Within r2SCAN with a full core hole, the mean spectrum of 8 random O atoms in amorphous In-Ga-Zn oxide (In:Ga:Zn = 1:4:1) (defect-free, quenched sample 2, 1 eV broadening, energy scale calibrated to ZnO's measured peak) (remark: such values missed their lab check; a learned potential made the glass) is found to have an O K-edge onset energy (σ = 0.25 Mb) of 532.60 eV, a center of gravity of the O K-edge absorption from 528 to 548 eV of 538.88 eV and a position of the only O K-edge absorption peak of 535.0 eV.
An O atom (neighbours Ga at 1.84 Å (which has 4 O), Zn at 1.90 Å (4 O), Zn at 1.92 Å (5 O)) in a-Ga-Zn-O (cation ratio Ga:Zn = 1:1) (defect-free, quenched sample 4, 1 eV broadening, energy scale calibrated to ZnO's measured peak) was studied in r2SCAN with a full core hole (remark: such values missed their lab check; a learned potential made the glass), where its O K-edge onset energy (σ = 0.25 Mb) equals 532.48 eV, its center of gravity of the O K-edge absorption from 528 to 548 eV equals 538.64 eV, its X-ray absorption peak energy E_p (O K edge, 1st of 3 peaks) equals 534.7 eV, its hν at the 2nd of 3 O K-edge absorption maxima equals 536.3 eV and its O K-edge photoabsorption peak location (no. 3 of 3) equals 540.6 eV.
Within r2SCAN with a full core hole, an O atom (neighbours Ga at 1.81 Å (which has 4 O), Ga at 1.96 Å (5 O), Ga at 1.98 Å (5 O)) in a-In-Ga-O (cation ratio In:Ga = 1:5) (defect-free, quenched sample 2, 1 eV broadening, energy scale calibrated to ZnO's measured peak) (remark: such values missed their lab check; a learned potential made the glass) is found to have an O K-edge onset energy (σ = 0.25 Mb) of 531.92 eV, a center of gravity of the O K-edge absorption from 528 to 548 eV of 539.03 eV, a X-ray absorption peak energy E_p (O K edge, 1st of 4 peaks) of 533.7 eV, a hν at the 2nd of 4 O K-edge absorption maxima of 538.5 eV, an O K-edge photoabsorption peak location (no. 3 of 4) of 540.5 eV and an O K-edge NEXAFS peak position (4th of 4) of 543.5 eV.
A hydroxyl's O at interstitial H (charge +1) in In-Ga-Zn oxide (amorphous, 1:1:4 metal atomic ratio) was studied in r2SCAN with a full core hole (remark: such values missed their lab check; a learned potential made the glass; most sites include a lasting rearrangement of the glass), where its mean of 23 site-resolved O K-edge NEXAFS onsets (threshold of 0.25 Mb, spectra broadened by 1 eV and calibrated to the experimental peak of ZnO) equals 533.60 eV, its minimum O K-edge absorption onset over 23 sites (cross-section threshold 0.25 Mb, 1 eV broadening, calibrated to the measured ZnO peak) equals 532.39 eV, its highest O K-edge XAS onset energy among 23 sites (at a cross section of 0.25 Mb, broadened by 1 eV, aligned to the experimental ZnO peak) equals 534.19 eV, its 1σ spread in the O K-edge onset energy across 23 sites equals 0.43 eV, its photon energy at which the O K-edge cross-section first reaches 0.25 Mb, averaged over the 4 sites bonded to 1 Ga and 2 Zn (1 eV broadening, calibrated to the measured ZnO peak) equals 533.95 eV and its photon energy at which the O K-edge cross-section first reaches 0.25 Mb, averaged over the 6 sites bonded to 1 In and 2 Zn (1 eV broadening, calibrated to the measured ZnO peak) equals 533.54 eV.
Within r2SCAN with half a core hole, an O atom (neighbours Zn at 1.93 Å (which has 4 O), Zn at 2.09 Å (4 O), In at 2.18 Å (4 O), In at 2.23 Å (6 O); 3.15 Å from the defect) at an O vacancy (charge 0; the missing O was bonded to 2 In and 1 Ga; nearest metals In at 1.7 Å, In at 1.8 Å, Ga at 2.4 Å, Ga at 3.5 Å and In at 3.7 Å) in amorphous InGaZnO4 (cooled at 270 K/ps) (1 eV broadening, energy scale calibrated to ZnO's measured peak) (remark: such values missed their lab check; a learned potential made the glass; includes a lasting rearrangement of the glass) is found to have an O K-edge onset energy (σ = 0.25 Mb) of 530.99 eV, a center of gravity of the O K-edge absorption from 528 to 548 eV of 538.40 eV, a X-ray absorption peak energy E_p (O K edge, 1st of 5 peaks) of 533.8 eV, a hν at the 2nd of 5 O K-edge absorption maxima of 535.3 eV, an O K-edge photoabsorption peak location (no. 3 of 5) of 537.7 eV and an O K-edge NEXAFS peak position (4th of 5) of 541.7 eV.
Within LAK with a full core hole on r2SCAN geometries, an O atom (neighbours In at 2.08 Å (which has 5 O), In at 2.12 Å (5 O), In at 2.24 Å (6 O), In at 2.27 Å (6 O); 3.43 Å from the defect) at an O vacancy (charge +2; the missing O was bonded to 4 In; nearest metals In at 2.3 Å, In at 2.5 Å, In at 2.6 Å, In at 2.7 Å and Zn at 3.2 Å) in a-In-Zn-O (cation ratio In:Zn = 5:1) (1 eV broadening, energy scale calibrated to ZnO's measured peak) (remark: such values missed their lab check; a learned potential made the glass) is found to have an O K-edge onset energy (σ = 0.25 Mb) of 531.12 eV, a center of gravity of the O K-edge absorption from 528 to 548 eV of 538.37 eV, a X-ray absorption peak energy E_p (O K edge, 1st of 3 peaks) of 533.1 eV, a hν at the 2nd of 3 O K-edge absorption maxima of 538.8 eV and an O K-edge photoabsorption peak location (no. 3 of 3) of 541.4 eV.
Within LAK with a full core hole on r2SCAN geometries, an O atom (neighbours Zn at 1.89 Å (which has 3 O), Zn at 1.99 Å (5 O), Zn at 2.00 Å (4 O), In at 2.23 Å (5 O)) in In-Ga-Zn oxide (amorphous, 1:3:6 metal atomic ratio) (defect-free, quenched sample 5, 1 eV broadening, energy scale calibrated to ZnO's measured peak) (remark: such values missed their lab check; a learned potential made the glass) is found to have an O K-edge onset energy (σ = 0.25 Mb) of 531.76 eV, a center of gravity of the O K-edge absorption from 528 to 548 eV of 538.44 eV, a X-ray absorption peak energy E_p (O K edge, 1st of 3 peaks) of 532.8 eV, a hν at the 2nd of 3 O K-edge absorption maxima of 535.5 eV and an O K-edge photoabsorption peak location (no. 3 of 3) of 538.6 eV.
Within r2SCAN with a full core hole, an O atom (neighbours Ga at 1.87 Å (which has 5 O), Ga at 1.88 Å (4 O), In at 2.14 Å (6 O)) in a-In-Ga-O (cation ratio In:Ga = 1:2) (defect-free, quenched sample 2, 1 eV broadening, energy scale calibrated to ZnO's measured peak) (remark: such values missed their lab check; a learned potential made the glass) is found to have an O K-edge onset energy (σ = 0.25 Mb) of 532.73 eV, a center of gravity of the O K-edge absorption from 528 to 548 eV of 538.40 eV, a X-ray absorption peak energy E_p (O K edge, 1st of 3 peaks) of 534.2 eV, a hν at the 2nd of 3 O K-edge absorption maxima of 537.2 eV and an O K-edge photoabsorption peak location (no. 3 of 3) of 542.8 eV.
Within r2SCAN with a full core hole, an O atom (neighbours Ga at 1.83 Å (which has 4 O), Zn at 1.92 Å (4 O), Zn at 1.98 Å (5 O), Zn at 2.47 Å (5 O)) in a-Ga-Zn-O (cation ratio Ga:Zn = 1:2) (defect-free, quenched sample 4, 1 eV broadening, energy scale calibrated to ZnO's measured peak) (remark: such values missed their lab check; a learned potential made the glass) is found to have an O K-edge onset energy (σ = 0.25 Mb) of 532.40 eV, a center of gravity of the O K-edge absorption from 528 to 548 eV of 538.74 eV, a X-ray absorption peak energy E_p (O K edge, 1st of 3 peaks) of 535.4 eV, a hν at the 2nd of 3 O K-edge absorption maxima of 537.5 eV and an O K-edge photoabsorption peak location (no. 3 of 3) of 544.8 eV.
An O atom (neighbours Zn at 1.92 Å (which has 4 O), Zn at 2.13 Å (5 O), In at 2.19 Å (6 O), In at 2.24 Å (5 O)) in a-In-Zn-O (cation ratio In:Zn = 1:2) (defect-free, quenched sample 4, 1 eV broadening, energy scale calibrated to ZnO's measured peak) was studied in r2SCAN with a full core hole (remark: such values missed their lab check; a learned potential made the glass), where its O K-edge onset energy (σ = 0.25 Mb) equals 531.70 eV, its center of gravity of the O K-edge absorption from 528 to 548 eV equals 538.42 eV, its X-ray absorption peak energy E_p (O K edge, 1st of 4 peaks) equals 534.5 eV, its hν at the 2nd of 4 O K-edge absorption maxima equals 538.7 eV, its O K-edge photoabsorption peak location (no. 3 of 4) equals 541.0 eV and its O K-edge NEXAFS peak position (4th of 4) equals 547.3 eV.
Within LAK with a full core hole on r2SCAN geometries, an O atom (neighbours Ga at 1.91 Å (which has 4 O), Ga at 1.98 Å (5 O), In at 2.28 Å (6 O), In at 2.32 Å (6 O)) in a-In-Ga-O (cation ratio In:Ga = 2:1) (defect-free, quenched sample 7, 1 eV broadening, energy scale calibrated to ZnO's measured peak) (remark: such values missed their lab check; a learned potential made the glass) is found to have an O K-edge onset energy (σ = 0.25 Mb) of 532.69 eV, a center of gravity of the O K-edge absorption from 528 to 548 eV of 538.23 eV, a X-ray absorption peak energy E_p (O K edge, 1st of 2 peaks) of 534.6 eV and a hν at the 2nd of 2 O K-edge absorption maxima of 538.9 eV.
Within r2SCAN with half a core hole, an O atom (neighbours Zn at 2.02 Å (which has 4 O), In at 2.05 Å (5 O), In at 2.12 Å (6 O)) in amorphous In-Ga-Zn oxide (In:Ga:Zn = 10:1:1) (defect-free, quenched sample 6, 1 eV broadening, energy scale calibrated to ZnO's measured peak) (remark: such values missed their lab check; a learned potential made the glass) is found to have an O K-edge onset energy (σ = 0.25 Mb) of 531.07 eV, a center of gravity of the O K-edge absorption from 528 to 548 eV of 538.43 eV, a X-ray absorption peak energy E_p (O K edge, 1st of 2 peaks) of 532.9 eV and a hν at the 2nd of 2 O K-edge absorption maxima of 536.8 eV.
Within LAK with a full core hole on r2SCAN geometries, an O atom (neighbours Ga at 1.94 Å (which has 4 O), Ga at 2.00 Å (4 O), In at 2.16 Å (6 O), In at 2.52 Å (6 O); 1.98 Å from the defect) at an O vacancy (charge 0; the missing O was bonded to 1 In and 2 Ga; nearest metals In at 1.6 Å, Ga at 1.8 Å, Ga at 2.1 Å, In at 2.9 Å and In at 3.6 Å) in In-Ga-Zn oxide (amorphous, 2:3:1 metal atomic ratio) (1 eV broadening, energy scale calibrated to ZnO's measured peak) (remark: such values missed their lab check; a learned potential made the glass) is found to have an O K-edge onset energy (σ = 0.25 Mb) of 531.83 eV, a center of gravity of the O K-edge absorption from 528 to 548 eV of 538.46 eV, a X-ray absorption peak energy E_p (O K edge, 1st of 4 peaks) of 533.6 eV, a hν at the 2nd of 4 O K-edge absorption maxima of 537.0 eV, an O K-edge photoabsorption peak location (no. 3 of 4) of 543.1 eV and an O K-edge NEXAFS peak position (4th of 4) of 546.8 eV.
Within r2SCAN with half a core hole, an O atom (neighbours Ga at 1.92 Å (which has 5 O), In at 2.08 Å (4 O), Zn at 2.09 Å (5 O), In at 2.22 Å (6 O)) in In-Ga-Zn oxide (amorphous, 3:1:1 metal atomic ratio) (defect-free, quenched sample 8, 1 eV broadening, energy scale calibrated to ZnO's measured peak) (remark: such values missed their lab check; a learned potential made the glass) is found to have an O K-edge onset energy (σ = 0.25 Mb) of 531.89 eV, a center of gravity of the O K-edge absorption from 528 to 548 eV of 538.73 eV, a X-ray absorption peak energy E_p (O K edge, 1st of 3 peaks) of 535.0 eV, a hν at the 2nd of 3 O K-edge absorption maxima of 537.5 eV and an O K-edge photoabsorption peak location (no. 3 of 3) of 542.0 eV.
An O atom (of a hydroxyl; neighbours In at 2.21 Å (which has 6 O), In at 2.30 Å (5 O), In at 2.37 Å (6 O); H at 0.970 Å; 0.97 Å from the defect) at interstitial H (charge +1; as a hydroxyl; nearest metals In at 2.6 Å, In at 2.6 Å, In at 2.9 Å, In at 3.4 Å and In at 3.5 Å) in a-In-Zn-O (cation ratio In:Zn = 2:1) (1 eV broadening, energy scale calibrated to ZnO's measured peak) was studied in r2SCAN with a full core hole (remark: such values missed their lab check; a learned potential made the glass), where its O K-edge onset energy (σ = 0.25 Mb) equals 533.25 eV, its center of gravity of the O K-edge absorption from 528 to 548 eV equals 539.10 eV, its X-ray absorption peak energy E_p (O K edge, 1st of 2 peaks) equals 535.2 eV and its hν at the 2nd of 2 O K-edge absorption maxima equals 540.2 eV.
Within r2SCAN with a full core hole, an O atom (neighbours Ga at 1.81 Å (which has 4 O), Ga at 1.83 Å (4 O), Ga at 2.23 Å (5 O)) in amorphous Ga-Zn oxide (Ga:Zn = 5:1) (defect-free, quenched sample 6, 1 eV broadening, energy scale calibrated to ZnO's measured peak) (remark: such values missed their lab check; a learned potential made the glass) is found to have an O K-edge onset energy (σ = 0.25 Mb) of 532.18 eV, a center of gravity of the O K-edge absorption from 528 to 548 eV of 538.55 eV, a X-ray absorption peak energy E_p (O K edge, 1st of 3 peaks) of 534.2 eV, a hν at the 2nd of 3 O K-edge absorption maxima of 536.3 eV and an O K-edge photoabsorption peak location (no. 3 of 3) of 538.2 eV.